Calculated properties

DFT-LDA run on Ba4PI5 (Immm) finished: calculated band gap = 1.68 eV
rev-vdW-DF2 run on HfTaSe4 (P-3m1), +1.5% biaxial strain in the (0001) plane, other dimensions held finished: density of states within about 0.2 eV of the Fermi level = 0.428 states/eV per atom, energy relative to the unstrained cell = 4.475 meV/atom, mean in-plane stress, positive in tension = 2.107 GPa
DFT-LDA run on Li5NBr2 (Immm) finished: calculated band gap = 2.10 eV
HSE run on Al2STe2 (Imm2) finished: calculated band gap = 3.29 eV
MACE-MPA-0 (machine-learned potential) run on TiSn3S8 (R-3m) finished: bulk modulus = 48 GPa
r²SCAN run on BaNb3O8 (C2/m) finished: density = 4.304 g/cm³, mean distance to the nearest neighbour = 1.935 Å, lattice constant a = 9.145 Å, lattice constant b = 6.035 Å, lattice constant c = 7.610 Å, β of the conventional cell = 91.51 °
optB86b-vdW run on orthorhombic MnAl6 finished: calculated band gap = 0.00 eV [observed: band gap 0 eV (metallic, no gap)]
GGA-PBEsol run on AgGaSe2O8 (C2/m) finished: energy of formation = -0.85 eV per atom
r²SCAN run on Na2MgZrSeS3 (Pm) finished: volume = 20.8 Å³ per atom
rSCAN run on Lu3TlC (Pm-3m) (remark: doubtful: it includes the strain energy of another functional's geometry) finished: energy of formation = -0.68 eV per atom
GGA-PBEsol run on AlGa2N3 (Cmc21), on the lattice of AlIn2N3 (remark: doubtful) finished: static permittivity = 14.0
TASK run on Ge2ZnO2Cl2 (C2/m) finished: mean electron mass = 0.64 electron masses
GGA-PBEsol run on CrRhNi2 (F222), biaxially strained by -1.2% in the (001) plane (remark: doubtful: it relaxed to a cell whose proportions differ from the given one's by over 8%) finished: volume = 11.3 Å³ per atom
mTASK run on BaCa3Ge4O12 (Pm) finished: calculated smallest direct gap = 2.720 eV
BEEF-vdW run on Ba2LaTaO6 (R-3), +1.5% strain along [1-100], no Poisson relaxation (remark: doubtful) finished: mean electron mass = 0.94 electron masses
vdW-DF2 run on LiSr2AuO4 (P4/mmm) finished: energy of formation = -2.23 eV per atom
GGA-PBEsol run on MgCdTe2 (Amm2), +1% uniaxial deformation along [010] finished: calculated smallest direct gap = 1.365 eV
GGA-PBEsol run on TiCu2Al4 (R-3m) finished: volume = 14.8 Å³ per atom
r²SCAN run on RhCu3 (I4/mmm), [100], [001] shear strain component = +3.6% finished: mean distance to the nearest neighbour = 2.521 Å, shortest distance from Cu to its first shell of neighbours = 2.517 Å, longest distance from Cu to its first shell of neighbours = 2.626 Å
GGA-PBEsol run on InGaZnO4 (IGZO) (R3m) (remark: doubtful) finished: mean electronic relative permittivity = 4.598, long-wavelength refractive index (mean over directions) = 2.144 [observed: InGaZnO4 (phase not stated): electronic permittivity 3.6]
rVV10 run on C10H10O4S2 (P-1) (remark: doubtful) finished: mean electron mass = 2.35 electron masses
PET-OMAD-S+D3(BJ) (machine-learned potential) run on Ca2Al2Se3Te2 (P-3m1) finished: bulk modulus = 41 GPa
r²SCAN run on SrCaMg2Cu4 (P4/mmm), -2% uniaxial strain along [100] finished: lattice constant c = 26.70 Å, density = 4.546 g/cm³, mean distance to the nearest neighbour = 2.738 Å, shortest distance from Cu to its first shell of neighbours = 2.488 Å, longest distance from Cu to its first shell of neighbours = 2.748 Å, mean transverse strain = 0.810 %
MACE-MPA-0 (machine-learned potential) run on Zn3SnHg2S6 (P1) (remark: without LO-TO splitting) finished: top optical phonon = 289 cm⁻¹